Simulation summary

Q: What does AM05 give for PtAl7 in C2/m?
A: The calculated energy band gap is 0.00 eV.

Task: estimate the SCAN result for Mg4Te7O in R3 (remark: doubtful: it includes the strain energy of another functional's geometry).
Answer: formation energy referenced to the Pa-3 phases of MgO2 and MgTe2 54.76 meV per atom

Task: estimate the hybrid DFT (HSE06) result for tetragonal ordered Cd0.2Hg0.4Zn0.4S in I-4m2, no. 119.
Answer: calculated direct band gap 1.570 eV

Task: estimate the hybrid DFT (HSE06) result for orthorhombic TiW2C2 in Immm, no. 71.
Answer: softest optical mode frequency at q = 0 (negative if unstable) 159.7 1/cm

Task: estimate the N12 result for rhombohedral Mg2Zn3Al in R-3m, no. 166 (-1.6% biaxial strain in the (0001) plane).
Answer: mean density of states in a window of roughly ±0.2 eV centred on EF 0.324 states/eV per atom and avg. in-plane stress (+ = tension) -1.650 GPa

Q: What does DFT (LDA) give for orthorhombic ordered Nb0.5Ta0.5B in Pmc21, no. 26?
A: The cell volume per atom is 11.0 Å³/atom.

Q: What does DFT (r2SCAN) give for rhombohedral ordered Mg0.2Zn0.8Se0.6Te0.4 in R3m, no. 160?
A: The softest optical mode frequency at q = 0 (negative if unstable) is 28.67 1/cm.

Q: What does DFT (r2SCAN) give for trigonal ordered Hf0.8Zr0.2S1.8Te0.2 in P3m1, no. 156?
A: The mean density of states in a window of roughly ±0.4 eV centred on EF is 0.173 states/eV per atom.

Task: estimate the DFT (r2SCAN) result for Au4Zn2Al in I4/mmm.
Answer: mean density of states in a window of roughly ±0.2 eV centred on EF 0.275 states/eV per atom

Task: estimate the MACE-MPA-0 (machine-learned potential) result for tetragonal RePd8 in I4/mmm, no. 139.
Answer: second-order elastic constant C44 99.15 GPa, Poisson's ratio (Hill) 0.326, speed of sound (longitudinal, polycrystalline) 4.731 km/s, S-wave velocity of the polycrystalline material 2.404 km/s and Debye temperature ΘD from the average sound velocity 323.6 K

Task: estimate the DFT (LDA) result for orthorhombic lutetium monosilicide (LuSi) in Cmcm, no. 63 (on the lattice of HfSi).
Answer: mean density of states in a window of roughly ±0.2 eV centred on EF 0.599 states/eV per atom

Task: estimate the DFT-PBEsol result for tetragonal AgMg2GaO4 in I-42m, no. 121 (+1.12% shear strain between [001] and [100]).
Answer: elastic strain energy 0.246 meV per atom and stress in shear 0.559 GPa

Task: estimate the optB88-vdW result for orthorhombic Li3Cl2At in Imm2, no. 44.
Answer: ΔEf -1.79 eV atom⁻¹

Task: estimate the MACE-MPA-0 (machine-learned potential) result for trigonal Cu2HfAs2 in P-3m1, no. 164.
Answer: cell volume per atom 17.2 Å³/atom

Task: estimate the DFT-PBEsol result for tetragonal BaSnN in P42/mmc, no. 131.
Answer: second-order elastic constant C33 57.90 GPa, second-order elastic constant C44 37.25 GPa, Poisson's ratio (Hill) 0.240, speed of sound (longitudinal, polycrystalline) 4.043 km/s, S-wave velocity of the polycrystalline material 2.364 km/s and Debye temperature ΘD from the average sound velocity 271.2 K

Q: What does DFT (r2SCAN) give for monoclinic FrBrCl in C2/m, no. 12 (at 2 GPa) (remark: without LO-TO splitting)?
A: The highest optical phonon frequency at Γ is 249 1/cm.

Q: What does DFT (r2SCAN) give for InHOSe in P21/m?
A: The mean electronic dielectric constant ε∞ is 5.023 and the isotropically averaged refractive index n(λ → ∞) is 2.241.

Q: What does DFT-PBEsol give for orthorhombic LiBiTi2O6 in Pmm2, no. 25?
A: The softest optical mode frequency at q = 0 (negative if unstable) is 71.01 1/cm, the mean electronic dielectric constant ε∞ is 5.216 and the isotropically averaged refractive index n(λ → ∞) is 2.284.

Task: estimate the PET-OMat-S (machine-learned potential) result for tetragonal AgFeSb in P4/nmm, no. 129.
Answer: polycrystalline shear modulus in the Voigt-Reuss-Hill approximation 25.26 GPa, E_VRH 68.34 GPa, second-order elastic constant C11 113.7 GPa, second-order elastic constant C12 70.71 GPa, second-order elastic constant C13 48.93 GPa and second-order elastic constant C33 131.9 GPa

Task: estimate the PBE0 result for tetragonal ordered Cd0.5Zn0.5SiAs2 in I-4, no. 82 (+2% biaxial strain in the (100) plane, other dimensions held).
Answer: softest optical mode frequency at q = 0 (negative if unstable) 67.23 1/cm

Q: What does DFT-PBEsol give for CsRb7Te4 in Pm?
A: The electron band mass is 0.24 m0.

Q: What does DFT (r2SCAN) give for monoclinic PbZn2SeTe2 in Cm, no. 8 (remark: without LO-TO splitting)?
A: The highest optical phonon frequency at Γ is 220 1/cm.

Q: What does MACE-MPA-0 (machine-learned potential) give for triclinic ordered In0.25Ga0.5Al0.25Sb0.75As0.25 in P1, no. 1?
A: The bulk modulus B is 49 GPa.

Task: estimate the DFT (r2SCAN) result for rhombohedral ScBiSbInO6 in R3, no. 146 (at 6 GPa).
Answer: softest optical mode frequency at q = 0 (negative if unstable) 95.39 1/cm, mean electronic dielectric constant ε∞ 5.284, isotropically averaged refractive index n(λ → ∞) 2.299 and Δn (ne − no) -0.107

Task: estimate the DFT (r2SCAN) result for monoclinic K2InI5 in C2, no. 5 (remark: without LO-TO splitting).
Answer: highest optical phonon frequency at Γ 173 1/cm

Q: What does hybrid DFT (HSE06) give for TiSnS4 in I-4 (on the lattice of HfSnS4)?
A: The calculated direct band gap is 2.193 eV.

Task: estimate the CHGNet 0.3.0 (machine-learned potential) result for hexagonal Ti3Co2Ir3 in P-62m, no. 189 (-1.2% uniaxial strain along [0001]).
Answer: elastic strain energy 0.450 meV per atom and applied uniaxial stress (σ > 0 for tension) -0.806 GPa

Task: estimate the hybrid DFT (HSE06) result for trigonal AgScMnCl6 in P312, no. 149 (on the lattice of KScMnCl6) (remark: without LO-TO splitting).
Answer: highest optical phonon frequency at Γ 290 1/cm

Q: What does DFT-PBEsol give for MgWRu2 in P4/mmm?
A: The ΔEf is -0.07 eV atom⁻¹.

Task: estimate the DFT-PBEsol result for orthorhombic LuWO4 in Cmmm, no. 65 (remark: without LO-TO splitting).
Answer: highest optical phonon frequency at Γ 790 1/cm

Q: What does rVV10 give for triclinic CuC2NH2I in P-1, no. 2?
A: The ΔEf is -0.15 eV atom⁻¹.

Task: estimate the OFR2 result for Mg4Rh2SnGe in P-6m2.
Answer: cell volume per atom 18.0 Å³/atom